With r2SCAN, we obtain for the (100) surface plane of Ni<sub>3</sub>Sb (space group I4/mmm, no. 139) (5.5 Å thick film) a specific surface energy of 1.81 J/m^2.
With r2SCAN+rVV10, we obtain for Lu substituting for Sc in ScCu5 (space group F-43m) (1 in 4) a density of electronic states g(E) within roughly 0.4 eV on either side of the Fermi level of 0.489 states/eV per atom.
Calculations on the (110) surface plane of BaInMgSr (space group F-43m, no. 216) (5.8 Å thick film) with r2SCAN+D3(BJ) yield a specific surface energy of 0.54 J/m^2.
Calculations on Al<sub>4</sub>As<sub>2</sub>PSb (space group I-42m, no. 121) with PBEsol yield a volume per atom of 23.6 A^3/atom.
With PBEsol, we obtain for Ag substituting for Zn (site 1 of 5) in IrZn15 (space group P-6m2) (1 in 45) a density of electronic states g(E) within roughly 0.4 eV on either side of the Fermi level of 0.243 states/eV per atom.
Calculations on the (100) surface plane of AuCu<sub>3</sub> (space group I4/mmm, no. 139) (7.4 Å thick film) with r2SCAN yield an electron work function of 4.62 eV.
Calculations on neutral interstitial Si in Ge<sub>11</sub>Si (space group R3, no. 146) (48-atom host supercell) with r2SCAN yield a largest displacement magnitude among host-lattice atoms of 0.100 Å.
With r2SCAN, we obtain for the (010) surface plane of ordered Zr<sub>0.4</sub>Ti<sub>0.6</sub>N (space group Immm, no. 71) (6.6 Å thick film) (remark: doubtful) a density of electronic states g(E) within roughly 0.2 eV on either side of the Fermi level of 0.458 states/eV per atom.
With PBEsol+DMFT, we obtain for TmCo2Ge2 (space group I4/mmm) a largest persistent d-electron local moment in the paramagnet of 0.188 μ_B, a largest instantaneous d-shell moment m<sub>inst</sub> of 1.403 μ_B and a quasiparticle mass enhancement of 1.318.
Calculations on Cs2UI6 (space group P-3m1) with PET-OMat-S (machine-learned potential) yield an E<sub>form</sub> of -1.35 eV per atom.
With PBEsol+U, we obtain for HfN<sub>8</sub>Ti<sub>5</sub>Zr<sub>2</sub> (space group R3m, no. 160) a density of electronic states g(E) within roughly 0.4 eV on either side of the Fermi level of 0.390 states/eV per atom.
Calculations on the (001) surface plane of AuPd<sub>4</sub> (space group Immm, no. 71) (13.9 Å thick film) with EAM (force field) yield a specific surface energy of 1.75 J/m^2.
With HSE06, we obtain for a Bi-on-Si substitution in chalcopyrite zinc silicon diphosphide (on 1 of 8 sublattice sites) (remark: doubtful: it includes the strain energy of another functional's geometry) a ΔE<sub>sub</sub> of 2.76 eV.
Calculations on the Pb_Ag defect in rhombohedral Sr2AgO2Br (space group R-3m) (1 in 4) with r2SCAN yield a net μ<sub>spin</sub> per cell of 1 μ_B and a largest local spin magnetic moment μ<sub>spin</sub> of 0.084 μ_B.
With HISS, we obtain for ZrTe2 (space group C2/m) a calculated energy gap of 0.00 eV.
With r2SCAN, we obtain for the (10-10) surface of ScS (space group P63/mmc) (9.2 Å film) a nearest-neighbor distance averaged over all atoms of 2.581 Å, a film thickness measured between the outermost atomic centers of 8.242 Å and a minimum atomic pair distance r<sub>min</sub> of 2.555 Å.